We ran LDA on Pd₂Si (palladium silicide) [Fm3̄m] and found that its wavenumber of the lowest-lying optical phonon at the Brillouin zone centre (negative if imaginary) is 197.0 1/cm.
We ran GGA-PBEsol on NaSb [P4/mmm] and found that its wavenumber of the lowest-lying optical phonon at the Brillouin zone centre (negative if imaginary) is 114.1 1/cm.
We ran PET-MAD-S 1.6 (machine-learned potential) on cubic perovskite lead metastannate and found that its wavenumber of the lowest-lying optical phonon at the Brillouin zone centre (negative if imaginary) is -112.4 1/cm.
We ran MACE-MPA-0 (machine-learned potential) on Bi2FeAlO6 [P4/mmm] and found that its wavenumber of the lowest-lying optical phonon at the Brillouin zone centre (negative if imaginary) is -256.1 1/cm.
We ran LDA on Ge2SbGaTe5 [P3m1] and found that its wavenumber of the lowest-lying optical phonon at the Brillouin zone centre (negative if imaginary) is 30.04 1/cm.
We ran GGA-PBEsol on Cs₄TiGeCl₁₂ [R3̄m] and found that its wavenumber of the lowest-lying optical phonon at the Brillouin zone centre (negative if imaginary) is 27.17 1/cm, its relative permittivity εr (electronic contribution, averaged over directions) is 3.150 and its mean long-wavelength refractive index is 1.775.
We ran GGA-PBEsol on Cr₄C₃N [Pm3̄m] (remark: not the ground state) and found that its wavenumber of the lowest-lying optical phonon at the Brillouin zone centre (negative if imaginary) is 161.1 1/cm.
We ran GGA-PBEsol on K2HF [P4/mmm] (+3% biaxial strain in the (110) plane) and found that its wavenumber of the lowest-lying optical phonon at the Brillouin zone centre (negative if imaginary) is 84.63 1/cm, its relative permittivity εr (electronic contribution, averaged over directions) is 2.372 and its mean long-wavelength refractive index is 1.540.